r²SCAN gives PdHgSn [F-43m] an elastic shear modulus of 14.1 GPa and an elastic modulus of 39.9 GPa.

r²SCAN predicts that TiGeO4 [Cmmm] has an elastic shear modulus of 134 GPa and an elastic modulus of 338 GPa.

r²SCAN gives AuVS2 [P6_3/mmc] an elastic shear modulus of 51 GPa and an elastic modulus of 127 GPa.

PBE gives Y5Mg3 [P4/mmm] an elastic shear modulus of 22 GPa and an elastic modulus of 55 GPa.

r²SCAN+rVV10 gives Ga(OH)F2 [C2/c] an elastic shear modulus of 61 GPa and an elastic modulus of 147 GPa.

r²SCAN predicts that CaGdAlO4 [I4mm] has an elastic shear modulus of 111 GPa and an elastic modulus of 276 GPa.

r²SCAN gives LaCoRuSi2 [I-4m2] an elastic shear modulus of 83 GPa and an elastic modulus of 204 GPa.

r²SCAN gives TaW [Fd-3m] an elastic shear modulus of 75 GPa and an elastic modulus of 206 GPa.

r²SCAN predicts that EuWON2 [P4/mmm] has an elastic shear modulus of 137 GPa and an elastic modulus of 348 GPa.

r²SCAN+rVV10 predicts that Cu3ICl2 [I-4m2] has an elastic shear modulus of 11 GPa and an elastic modulus of 31 GPa.

r²SCAN predicts that Nb3Ni [Pm-3n] has an elastic shear modulus of 84 GPa and an elastic modulus of 219 GPa.

r²SCAN predicts that LaNiCu3Zn [P-6m2] has an elastic shear modulus of 32.7 GPa and an elastic modulus of 89 GPa.

r²SCAN+rVV10 predicts that α-FeO(OH) has an elastic shear modulus of 69 GPa and an elastic modulus of 176 GPa.

r²SCAN predicts that CeNi5 [P6/mmm] has an elastic shear modulus of 71.4 GPa and an elastic modulus of 187 GPa.

r²SCAN+rVV10 predicts that Cs2Ag3InSe4 [P4_2/nnm] has an elastic shear modulus of 14 GPa and an elastic modulus of 35 GPa.

r²SCAN predicts that PbBeGeO4 [Cm] has an elastic shear modulus of 29.9 GPa and an elastic modulus of 80 GPa.

r²SCAN+rVV10 predicts that LiPd2AlO6 [C2/m] has an elastic shear modulus of 49 GPa and an elastic modulus of 122 GPa.

PBE gives Ti2B2Sb [P-6m2] an elastic shear modulus of 85 GPa and an elastic modulus of 217 GPa.

r²SCAN gives CeYNi2P2 [P-3m1] an elastic shear modulus of 66 GPa and an elastic modulus of 169 GPa.

PBE predicts that ZrGa2 [Cmmm] has an elastic shear modulus of 64 GPa and an elastic modulus of 158 GPa.

r²SCAN+U gives NiCl2 [Fd-3m] an elastic shear modulus of 22.4 GPa and an elastic modulus of 55.8 GPa.

r²SCAN gives NaNbS2 [P6_3/mmc] an elastic shear modulus of 54 GPa and an elastic modulus of 133 GPa.

r²SCAN+U predicts that NiCoMn2O6 [R3] has an elastic shear modulus of 97 GPa and an elastic modulus of 251 GPa.

r²SCAN predicts that ZrPd3Cd2 [P-3m1] has an elastic shear modulus of 19 GPa and an elastic modulus of 55 GPa.